Computed values

DFT-HSE06 run on Pt2SeS (space group P4_2) finished: E_f = -0.51 eV atom⁻¹
PET-OMAD-S (machine-learned potential) run on CaAsP2 (space group P-1) finished: E_f = -0.60 eV atom⁻¹
r2SCAN+SOC run on RuIr5Ga4 (space group P4/mmm) (remark: doubtful: it includes the strain energy of another functional's geometry) finished: E_f = -0.27 eV atom⁻¹
DFT (LDA) run on Sn5GeN8 (space group R-3m) finished: E_f = -0.26 eV atom⁻¹
TPSS run on Ca4GeTe3S2 (space group P1) finished: E_f = -1.53 eV atom⁻¹
DFT-r2SCAN run on RbKCdSn (space group Amm2) finished: E_f = -0.28 eV atom⁻¹
r2SCAN+D3(BJ)-ATM+SOC run on Cu2Ag4Au2Al (space group Cm) (remark: doubtful: it includes the strain energy of another functional's geometry) finished: E_f = -0.04 eV atom⁻¹
DFT-r2SCAN run on Fe4Ru8MgInGa2 (space group I4/mmm) (remark: doubtful: it includes the strain energy of another functional's geometry) finished: E_f = -0.04 eV atom⁻¹